| crystal | space group | case | method | remark | result |
|---|---|---|---|---|---|
| GaN | - | scandium–iron complex (Sc_Ga–Fe_Ga), charge +1, spin 2, about C1 symmetry, nucleus: Fe with 4 N at 1.87 to 1.94 Å, part of the defect and with the most spin | HSE06 | transition-metal guests' couplings missed their lab check; the orbital term is left out, and may be large | ⁵⁷Fe isotropic HFC constant -13.8 MHz; anisotropic ⁵⁷Fe hyperfine coupling constant b (A∥ = a + 2b) 2.03 MHz |
| the gas-phase dissociative ionization e⁻ + LaCl3(SMe2) → LaCl2(SMe2) + Cl⁺ + 2 e⁻ | - | - | CCSD(T)//ωB97X-D3(BJ) | not checked against measurements | thermodynamic energy threshold E_thr at 0 K 18.45 eV |
| non-crystalline In-Ga oxide of metal composition In:Ga = 1:2 | - | O atom (bonded to 1 In and 2 Ga at 1.82 to 2.10 Å), defect-free, quenched sample 5 | r²SCAN | such values missed their lab check; a learned potential made the glass | ¹⁷O C_Q 6.12 MHz; ηQ 0.04 |
| amorphous Ga-Zn oxide (Ga:Zn = 1:1) | - | O atom (bonded to 1 Ga and 3 Zn; to 4 Zn without the defect; 3.56 Å from the defect) at an O vacancy (charge +2; the missing O was bonded to 1 Ga and 2 Zn; nearest metals Zn at 1.9 Å, Ga at 2.4 Å, Zn at 2.4 Å, Ga at 2.7 Å and Zn at 2.8 Å) | LAK on r²SCAN geometries | such values missed their lab check; a learned potential made the glass | ¹⁷O C_Q 3.26 MHz |
| bixbyite In₂O₃ | - | vacancy–zinc complex (V_In–Zn_In), on the In site with 6 O neighbours at a mean 2.18 Å and the In site with 6 O neighbours at a mean 2.19 Å, net spin 0 μB at charge -2 and 1 μB at charge -3, in a metastable form at charge -2 | r²SCAN | one charge is never the lowest (negative U); a lower electronic state was found; the pair isn't bound at some charges; the host also self-traps holes; such energies were too low in their lab check | Eem^vert (h⁺ capture, initial q = -3) 0.31 eV |
| reactant complex of the gas-phase protolysis YCp3 + CH3OH → Y(CH3O)Cp2 + CpH | - | singlet | ωB97X-D3(BJ) | - | relative entropy at 298 K and 1 bar (vs. separated reactants) -143.9 J/(mol K); Hirshfeld fragment charge (first reactant) -0.20 e |
| c-BN | - | silicon–oxygen complex (Si_B–O_N), charge +1, spin 1/2, about Cs symmetry, nucleus: O with 2 B at 1.51 Å and 1 Si at 1.66 Å, part of the defect, 2.09 Å from the atom with the most spin | DD-PBE0 on HSE06 geometries | this charge is never the stable one | ¹⁷O A_iso -261 MHz; electron–nuclear dipolar coupling constant T for ¹⁷O (A∥ = A_iso + 2T) -16.9 MHz; quadrupolar coupling constant χ of oxygen-17 6.09 MHz; spin-up minus spin-down electron count in the atom's Voronoi cell 0.122 electrons |
| the aqueous cleavage of the W-O bond of WO2(OH)-OWO2OH (a cluster model of WO3) by H3PO4 | - | 3 further explicit waters, etchant at 1 mol/L, a path on which the metal first binds the new group | r²SCAN-D4/SMD//B3LYP-D4 | this method missed its lab check; the change with temperature is unreliable; the metal has fewer neighbors than in many solids, so may react far more easily than its film; the metal may hold too few waters; ωB97M-V's barriers on metals are below measured ones; forms with a further bridge, which can be much lower, were left out | log10 of the per-bond transition state theory rate in s⁻¹ at 80 °C in 1 M etchant 5.4; log10 of the per-bond transition state theory rate in s⁻¹ at 160 °C in 1 M etchant 6.7 |
| SiH₃N(CH₃)₂* → SiH₂N(CH₃)₂* + H* step on Si-terminated NiSi₂(111) at a CO precoverage of 7.8 nm⁻² | - | 1.15 nm² cell | r²SCAN+rVV10//rev-vdW-DF2 | the same calculation in rev-vdW-DF2 missed its lab check on clean surfaces' barriers; the layer has a lower arrangement that the search missed; the layer is metastable; any barrier to entering the layer is left out | transition-state level on the energy profile, with the gas-phase reactant as zero 0.16 eV |
| hydroxylated (1̄11)-oriented monoclinic HfO₂ surface with 2.3 × 10¹⁴ terminal and 2.3 × 10¹⁴ bridging OH per cm² | - | band of the skeletal bend at Mo bonded to three Cl and three O (mixed with the skeletal bend at Hf bonded to Cl and six O; one mode per cell) at the reacting site after the step O-H* + MoOCl4 → O-MoOCl3* + HCl, 1.3 nm² cell | r²SCAN+rVV10 | other bonds also changed, which the equation doesn't show; the product may have lower forms | participation of the named motion in the band 51 % |
| α-cristobalite SiO2(101) with 4.9 single silanols per nm² | - | band of the O-H stretch of hydrogen-bonded OH bonded to Hf and Si (one mode per cell) at the reacting site before the step O-HfCl3* + O → O-HfOCl2* + Cl (earlier: HfCl4 binds at O-H and loses Cl as HCl), 1.6 nm² cell | GGA-PBEsol | not checked against measurements; rough, from few k-points | absolute IR intensity A per cell (E ∥ surface, both directions summed) 840 km/mol |
| Ag(C₃H₄N₂)(H₂O)₂+ + C₃H₄N₂ = Ag(C₃H₄N₂)₂+ + 2 H₂O (in water) | - | ligand, in any protonation state: imidazole | ωB97M-V/SMD//B3LYP-D4 with 12 explicit outer waters | this method missed its lab check; the method's mean absolute error on like measurements is 2.5 log units | log10 of the association constant at 25 °C 6.0; standard reaction Gibbs energy at 25 °C -34.5 kJ/mol |
| bare, unpassivated (110) GaAs | - | C atom (bonded to 3 H and C; one of 4 alike) of intact adsorbed Si(OEt)4, coverage 0.74 per nm² | r²SCAN+rVV10 | - | C-H bond distance 1.09 Å; bond length d(C-C) 1.51 Å; height above the topmost non-hydrogen atom of the adsorbate-free surface 3.0 Å |
| non-crystalline In-Ga oxide of metal composition In:Ga = 3:1 | - | In atom (bonded to 7 O; to 6 O without the defect; 3.82 Å from the defect) at an O vacancy holding two H (charge 0; as two H on metals; the missing O was bonded to 2 In and 2 Ga; nearest metals Ga at 1.8 Å, In at 2.3 Å, Ga at 2.5 Å, In at 2.6 Å and Ga at 3.5 Å) | HSE06 on r²SCAN geometries | such values missed their lab check, which had only other elements; a learned potential made the glass | C_Q (e²qQ/h) of ¹¹⁵In -233 MHz |
| non-crystalline Ga-Zn oxide of metal composition Ga:Zn = 1:2 | - | Zn atom (neighbours O at 1.85, 1.85 and 1.91 Å; nearest metal Zn at 2.96 Å; 2.18 Å from the defect) at an O vacancy (charge +2; the missing O was bonded to 1 Ga and 2 Zn; nearest metals Zn at 1.8 Å, Ga at 1.9 Å, Zn at 2.2 Å, Ga at 3.1 Å and Zn at 3.4 Å) | r²SCAN | such values missed their lab check; a learned potential made the glass; includes a lasting rearrangement of the glass | C_Q(⁶⁷Zn) 58.4 MHz; ηQ 0.30 |
| Al(C₂H₅)₃* → Al(C₂H₅)₂* + C₂H₅* on Cl-precovered (4.4 nm⁻²) Al/Co-terminated CoAl(110) | - | 0.91 nm² cell | harmonic transition-state theory on r²SCAN+rVV10//rev-vdW-DF2 | the same calculation in rev-vdW-DF2 missed its lab check on clean surfaces' barriers; the saddle has no imaginary mode on a rigid slab; the layer rearranges into a higher form than its reference, and a lower one may exist; the slab's lower magnetic state isn't used; may be too fast, as any rise to the separated fragments isn't counted | log₁₀ of the reaction probability per gas-surface collision at 300 °C, without blocking by the layer -1.0 |
| C | Fd-3m | vanadium (V, which isn't a vacancy) on C's site, charge -1, spin 1, about Td symmetry, nucleus: C with 4 C at 1.54 to 1.56 Å, 2.95 Å from the atom with the most spin, mean of 12 alike | r²SCAN on HSE06 geometries | in a test radical the isotropic part was over 25% off the all-electron value | isotropic HFCC for ¹³C 0.10 MHz; dipolar ¹³C hyperfine coupling constant T (A∥ = a_iso + 2T) 0.71 MHz |
| C-type Y₂O₃ | - | silicon–calcium complex (Si_Y–Ca_Y), charge -1, spin 1/2, on the Y site with 6 O at a mean 2.28 Å and the Y site with 6 O at a mean 2.28 Å, about C1 symmetry, nucleus: O with 4 Y at 2.21 to 2.30 Å, 4.18 Å from the atom with the most spin | r²SCAN on HSE06 geometries | this charge is never the stable one; the sign means little, as η is near 1 | quadrupolar coupling constant χ of oxygen-17 0.89 MHz |
| clean Pd(111) | - | surface Pd atom (bonded to H and 9 Pd; level with the adsorbate-free surface's top heavy atom; one of 6 alike) beside reacted trisilylamine (split into H6NSi3 (on Pd) and 3 × H (on Pd)), coverage 0.95 per nm² | r²SCAN+rVV10 | other products may be lower | Pd-H bond distance 1.77 Å; length of the shortest palladium–palladium bond 2.70 Å; upper end of the Pd–Pd bond-length range 2.80 Å |
| 3C-SiC | - | nitrogen–boron complex (N_C–B_Si), 3C polytype, charge 0, C3v symmetry, atom: the defect's N, with 3 Si as neighbours | r²SCAN | - | on-site force constant along the stiffest axis (all other atoms fixed) 25.8 eV/Å²; intermediate principal value of the onsite force-constant tensor Φii (all other atoms clamped) 25.6 eV/Å²; smallest eigenvalue of the on-site force-constant matrix with all other atoms held fixed 10.8 eV/Å² |
| RuF* → Ru* + F* on the Al,Ru-terminated (110) face of RuAl | - | - | rev-vdW-DF2 | the saddle has no imaginary mode on a rigid slab | stretched Ru-F bond length in the TS geometry (bond breaking) 2.63 Å; net Bader charge of the adsorbate at the transition state -1.39 e; change in forward activation energy on including zero-point energy -0.01 eV |
| zinc-blende Si₀.₅Ge₀.₅ | F4̄3m, #216 | substitutional cobalt impurity at the silicon site (Co_Si), an ordered alloy, charge 0, spin 1/2, about C3v symmetry, nucleus: Si with 4 Ge at 2.39 to 2.41 Å, 3.97 Å from the atom with the most spin, mean of 3 alike | HSE06 | may be spin-contaminated; the isotropic part lacks core polarization | eigenvalue of A(²⁹Si) closest to zero -16.8 MHz; ²⁹Si principal hyperfine coupling constant (intermediate in magnitude) -18.0 MHz; ²⁹Si principal hyperfine coupling constant of largest magnitude -25.0 MHz |
| nitrogen vacancy with O added, close to the interface between SiO₂ and Si₃N₄ | - | 1.8 Å into the amorphous Si3N4 from interface 1 | HISS | one site in one model; the defect moves or rebonds away from this site; not checked against measurements | reaction energy of passivation with O₂ as the atomic reservoir, EF at midgap of amorphous Si₃N₄ (negative if exothermic) -5.35 eV; passivation energy, H₂O in and H₂ out, exothermic < 0, Fermi level at amorphous Si₃N₄ mid-gap -2.59 eV |
| monoclinic As2Se3 | P21/c | vanadium (V, which isn't a vacancy) on As's site, on the 4e site with 3 Se neighbours at a mean 2.42 Å | DD-RSH-CAM | - | minimum V–Se interatomic distance in charge state +1 2.42 Å; magnitude of the V displacement from its lattice site for defect charge +1 0.71 Å; minimum V–Se interatomic distance in charge state 0 2.40 Å; magnitude of the V displacement from its lattice site for defect charge 0 0.23 Å; minimum V–Se interatomic distance in charge state -1 2.56 Å; magnitude of the V displacement from its lattice site for defect charge -1 0.35 Å |
| ordered Hf₀.₅Zr₀.₅O₂ | Pc, #7 | vacancy–yttrium complex (V_O–Y_Zr), polar orthorhombic phase, Hf and Zr in alternate (001) planes, charge +2, spin 1/2, on the O site with 1 Hf and 2 Zr at a mean 2.11 Å, about C1 symmetry, nucleus: O with 2 Hf at 2.06 to 2.34 Å, 1 Zr at 2.18 Å and 1 O at 2.30 Å, 2.3 Å from the atom with the most spin | r²SCAN on HSE06 geometries | - | quadrupolar coupling constant χ of oxygen-17 -5.77 MHz; spin-up minus spin-down electron count in the atom's Voronoi cell 0.373 electrons |
| aqueous conversion of [Cu(C3H5O3)(H2O)2] (T-shaped, singlet, ligand bound by 1 carboxyl O, protonated at alcohol O) to [Cu(C3H5O3)(H2O)] (linear, singlet, ligand bound by 1 carboxyl O, protonated at alcohol O) | - | balanced by liquid water; ligand, in any protonation state: L-lactate | ωB97M-V/SMD//B3LYP-D4 with 12 explicit outer waters and a learned potential's vibrations | not checked against measurements; unsure by about 10 kJ/mol | ΔG° at 25 °C 7.0 kJ/mol |
| diffusion of B toward the bulk at the Si/Ti-terminated Ti₅Si₃(0001) surface | - | 2.1 B atoms/nm², from its most stable site up to 2.15 Å deep to that 2.15 to 4.3 Å deep | rev-vdW-DF2 + harmonic transition-state theory | not checked against measurements | log₁₀(k/s⁻¹) at 200 °C -23.1; log₁₀(k/s⁻¹) at 300 °C -16.8; log₁₀(k/s⁻¹) at 400 °C -12.3 |
| bare Rh(111) | - | C atom (bonded to H, C and Co, and to 2 Rh of the surface) of intact adsorbed dicobalt hexacarbonyl tert-butylacetylene, coverage 1.01 per nm² | r²SCAN on r²SCAN+rVV10 geometries | partly dissociated, with a bond stretched by over 18%; at best metastable, as a reacted form is lower | ground-state q_Bader(C) -0.37 e; Bader charge on core-ionised C, counting the hole's positive charge -1.14 e; Bader electron gain ΔN of the adsorbate in response to core ionization (overestimates the transferred charge) 1.08 |
| an O vacancy in amorphous Ga-Sn-Zn oxide (Ga:Sn:Zn = 1:2:4) | - | mean over sites, Fermi level at the conduction band minimum, against ½O2 | HSE06 | a learned potential made the glass; not checked against measurements | formation energy in charge state +2 3.33 eV |
| inverse spinel Zn2SnO4 | P4122 | Re at the Sn position, best-case growth conditions for incorporation, μ_Re = -0.71 eV and μ_Sn = -1.38 eV with the elemental standard states as zero | r²SCAN with HSE06 band edges | not checked against measurements | E_f(q = +3, EF = E_VBM) -4.77 eV; E_f(q = +2, EF = E_VBM) -3.68 eV; E_f(q = +1, EF = E_VBM) -1.96 eV; E_f(q = 0, EF = E_VBM) 0.49 eV; defect formation energy E^f for a mid-gap Fermi level -0.41 eV |
| α-Ga₂O₃ (R-3c) with 1.56 at.% of the Ga sublattice occupied by Ti (6.5×10^20 cm^-3) | - | periodic array of neutral dopants, at the undoped r2SCAN lattice, a competing form, site symmetry 3 | r²SCAN | not checked against measurements | energy difference from the preferred form (site symmetry 1) 0.19 eV; average Ti nearest-neighbor distance 2.034 Å; shortest nearest-neighbour bond length at the titanium atom 1.978 Å; longest bond distance from Ti to its first coordination shell 2.089 Å; off-site displacement of the titanium atom 0.02 Å; supercell magnetic moment per dopant atom 0.93 μB |
| an O vacancy near the interface of amorphous Al2O3 on β-Ga2O3(-201) | - | 1.4 Å into the amorphous Al2O3 from interface 1, at a site bonded to 3 Al | HSE06 | one site in one model; a lower structure may be missing; this method missed its lab check | ε(+2/0) − E_VBM(β-Ga₂O₃) 3.83 eV; transition level below conduction band of β-Ga2O3 (+2/0) 0.36 eV; +2/0 trap level above the valence band edge of amorphous Al₂O₃ 3.15 eV; CTL (+2/0) depth below the a-Al₂O₃ CBM 2.29 eV |